Simulation summary

Task: estimate the RPBE//r2SCAN+rVV10 result for the reaction NiCl2(PMe3)* + 2 H* (on O) → Ni vacancy holding 2 H + NiCl2(PMe3)(g) at a top Ni atom (originally bonded to 5 O) on clean NiO(100) surface (cell area 1.38 nm²) (remark: not checked against measurements; a structure isn't fully relaxed; another spin state is close in energy).
Answer: ΔE$_{des}$ of the etch product 0.49 eV

Task: estimate the rev-vdW-DF2//r2SCAN+rVV10 result for the reaction Hf(SCH3)* + 3 F* → Hf vacancy + HfF3(SCH3)(g) at a top Hf atom (originally bonded to 6 F; already out on the surface, 6.3 Å from its lattice site) on fluorinated m-HfO$_2$($\bar{1}$11) with 18.3 F/nm² (1.31 nm² supercell with the surface rebuilt) (remark: not checked against measurements; the surface has many rebuilt forms, and lower ones may exist; the surface is metastable, as it has a lower form).
Answer: ΔE$_{des}$ of the etch product 1.88 eV

Q: What does HSE06-D3(BJ)//r2SCAN+rVV10 give for the reaction SnH4* → Sn vacancy + SnH4(g) at a top Sn atom (originally bonded to 6 F) on SnF$_4$(001) slab (cell area 1.65 nm²) (remark: not checked against measurements; a state may be metastable)?
A: The ΔE$_{des}$ of the etch product is 2.67 eV.

Q: What does rev-vdW-DF2//r2SCAN+rVV10 give for the reaction In(CH3COO)3* → In vacancy + In(CH3COO)3(g) at a top In atom (originally bonded to 3 O and 3 F) on fluorinated In$_2$O$_3$(111) surface of the bixbyite phase at a F coverage of 3.4 nm⁻² (cell area 1.78 nm²) (remark: not checked against measurements; a state may be metastable)?
A: The ΔE$_{des}$ of the etch product is 4.29 eV.

Q: What does ωB97M-V//r2SCAN+rVV10 give for the reaction Ca(TMEDA)* + 2 F* → Ca vacancy + CaF2(TMEDA)(g) (TMEDA = tetramethylethylenediamine) at a top Ca atom (originally bonded to 7 F) on CaF$_2$(111) slab (cell area 1.52 nm²) (remark: not checked against measurements)?
A: The ΔE$_{des}$ of the etch product is 5.90 eV.

Task: estimate the HSE06-D3(BJ)//r2SCAN+rVV10 result for the reaction Ni(OCH3)2* → Ni vacancy + Ni(OCH3)2(g) at a top Ni atom (originally bonded to 5 F) on NiF$_2$(110) slab (cell area 1.20 nm²) (remark: not checked against measurements).
Answer: ΔE$_{des}$ of the etch product 5.28 eV

Q: What does r2SCAN+rVV10 give for the reaction AlCl2* + F* → Al vacancy + AlFCl2(g) at a top Al atom (originally bonded to 6 F) on α-AlF$_3$(01$\bar{1}$2), six-coordinated site (cell area 1.92 nm²) (remark: not checked against measurements; a state may be metastable)?
A: The ΔE$_{des}$ of the etch product is 4.96 eV.

Task: estimate the ωB97M-V//r2SCAN+rVV10 result for the reaction FeCl3* → Fe vacancy + FeCl3(g) at a top Fe atom (originally bonded to 5 F) on FeF3(01-12) at its fivefold site (1.33 nm² cell) (remark: not checked against measurements; a state may be metastable).
Answer: ΔE$_{des}$ of the etch product 2.77 eV

Q: What does rev-vdW-DF2//r2SCAN+rVV10 give for the reaction Ni(CO)3* → Ni(CO)3(g) at the added Ni atom (originally bonded to 3 Ni) on Ni(111) with an adatom (1.30 nm² cell) (remark: not checked against measurements; a ligand lies nearer to the terrace than to the adatom; a state may be metastable)?
A: The ΔE$_{des}$ of the etch product is 2.85 eV.

Task: estimate the rev-vdW-DF2//r2SCAN+rVV10 result for the reaction Hf(dmae)3* + F* → Hf vacancy + HfF(dmae)3(g) (dmae = 2-dimethylaminoethoxide) at a top Hf atom (originally bonded to 6 F) on HfF$_4$(100) slab (cell area 1.52 nm²) (remark: not checked against measurements; a state may be metastable).
Answer: ΔE$_{des}$ of the etch product 3.27 eV

Q: What does rev-vdW-DF2//r2SCAN+rVV10 give for the reaction Sc(PEt3)* + 3 F* → Sc vacancy + ScF3(PEt3)(g) at a top Sc atom (originally bonded to 5 F) on fivefold site on the (100) surface of ScF$_3$ (cell area 1.62 nm²) (remark: not checked against measurements; includes a rearrangement of the surface; the vacancy's form may be peculiar to r2SCAN+rVV10)?
A: The ΔE$_{des}$ of the etch product is 5.22 eV.

Task: estimate the RPBE//r2SCAN+rVV10 result for the reaction Sr(NH2)* + F* → Sr vacancy + SrF(NH2)(g) at a top Sr atom (originally bonded to 7 F) on SrF$_2$(111) slab (cell area 1.29 nm²) (remark: not checked against measurements).
Answer: ΔE$_{des}$ of the etch product 4.65 eV

Task: estimate the r2SCAN+rVV10 result for the reaction Cd(CO)2* + 2 F* → Cd vacancy + CdF2(CO)2(g) at a top Cd atom (originally bonded to 7 F) on CdF$_2$(111) slab (cell area 1.50 nm²) (remark: not checked against measurements; a state may be metastable).
Answer: ΔE$_{des}$ of the etch product 2.81 eV

Task: estimate the ωB97M-V//r2SCAN+rVV10 result for the reaction Si(CF3COO)4* + 4 H* (on O) → Si vacancy holding 4 H + Si(CF3COO)4(g) at a top Si atom (originally bonded to 4 O) on amorphous SiO2 with 1.4 free OH per nm² (1.45 nm² cell) (remark: not checked against measurements; a state is an ion pair, not a neutral adsorbed molecule; a state may be metastable; another Si also takes a fifth neighbour, which the equation doesn't show; crowded by its periodic images; one patch of a glass that a learned potential made; the site is in a strained three-membered ring; the surface is metastable, as it has a lower form).
Answer: ΔE$_{des}$ of the etch product 2.02 eV

Task: estimate the RPBE//r2SCAN+rVV10 result for the reaction MgCl2(N2H4)2* + 2 H* (on O) → Mg vacancy holding 2 H + MgCl2(N2H4)2(g) at a top Mg atom (originally bonded to 5 O) on clean MgO(100) surface (cell area 1.41 nm²) (remark: not checked against measurements; a state may be metastable).
Answer: ΔE$_{des}$ of the etch product 0.98 eV

Task: estimate the RPBE//r2SCAN+rVV10 result for the reaction AlCl3(CO)2* + 3 H* (on O) → Al vacancy holding 3 H + AlCl3(CO)2(g) at a top Al atom (originally bonded to 3 O) on clean (0001)-oriented α-Al$_2$O$_3$ slab (cell area 1.37 nm²) (remark: not checked against measurements; a state may be metastable; the last uptake includes an O atom's return to its site).
Answer: ΔE$_{des}$ of the etch product 1.06 eV